Q: What does DFT-r2SCAN give for CoRhSi (Pnma)?
A: The shear modulus of elasticity is 92 GPa and the E is 243 GPa.